First-principles data

formula	space group	case	theory	remark	net spin magnetisation per cell [μ_B]	largest single-site spin moment (m_max) [μ_B]
trigonal LaY₂LuO₆	P3m1, #156	hafnium at the yttrium position (4-fold site), 1 in every 6 substituted	DFT-PBEsol	doubtful	0.116	0.023
trigonal InGaSSe	P3m1, #156	bromine at the sulfur position (next to 3 In), 1 in every 8 substituted	PBE+D3(BJ)	doubtful: the moment doesn't fit the electron count, so bands are partly filled on this k-mesh	0.555	0.051
NbBr4	C2/m	Te substituting for Br (site 3 of 3), 4.17% Te	r2SCAN+D3(BJ)	-	1	0.802
InAl4P3As2	R3m	neutral Al-on-P antisite (next to 3 Al and 1 In), 40-atom cell	DFT-r2SCAN	doubtful	0.222	0.030
cubic Mn₂CoAl	F4̄3m, #216	neutral antisite aluminum on the cobalt sublattice, 32-atom simulation cell	DFT-PBEsol	doubtful	16	2.362
Ge3Si3N8	P-6	neutral N-on-Ge antisite, 28-atom cell	revTPSS	-	1	0.391
orthorhombic Li₂SiO₃ (dilithium metasilicate)	Cmc2₁, #36	neutral antisite lithium on the silicon sublattice, 48-atom simulation cell	LAK	-	3	1.019
orthorhombic Ge₂SiN₄	Imma, #74	neutral germanium-site vacancy (4-fold site), 28-atom simulation cell	LAK	-	0.037	0.090
monoclinic YSc₂N₃	C2/m, #12	silicon at the nitrogen position (site 1 of 2), 1 in every 15 substituted	MS2	doubtful	0.076	0.011
rhombohedral ordered Cs₀.₅K₀.₅H	R3̄m, #166	barium at the cesium position, 1 in every 7 substituted	DFT-r2SCAN	doubtful: the k-mesh, or the interpolation on it, may be too coarse	0.383	0.015
TlBiS2	R-3m	P substituting for S, under +1.5% of biaxial strain in the (0001) plane, 12.5% P	DFT-PBE	doubtful	0.131	0.025
monoclinic GeSi₂N₄	Pm, #6	gallium at the germanium position (site 1 of 2), 1 in every 4 substituted	DFT (LDA)	doubtful	0.000	0.000
MgSb2O6	P42/mnm	neutral Mg vacancy, 36-atom cell	revTPSS	doubtful: the moment doesn't fit the electron count, so bands are partly filled on this k-mesh	1.11	0.369
rutile hafnium(IV) oxide	-	neutral hafnium-site vacancy, 24-atom simulation cell	DFT-PBEsol	-	3.995	0.615
NbSbO5	Cc	neutral Nb vacancy, 28-atom cell	AM05	-	5	1.171
trigonal TlInN₂	P3m1, #156	neutral nitrogen self-interstitial, 32-atom simulation cell	PBE+D3(BJ)	doubtful: the moment doesn't fit the electron count, so bands are partly filled on this k-mesh	1.718	0.499